First-principles data

Within DFT-r2SCAN, Ru substituting for Al at the Σ3 (112)[1-10] symmetric tilt grain boundary in CsCl-type NiAl (1.24 solute atoms per nm²) (remark: not checked against measurements; a lower, rearranged form isn't counted) is found to have a segregation energy from the same sort of site in bulk NiAl (negative if bound) (most stable site) of -0.54 eV.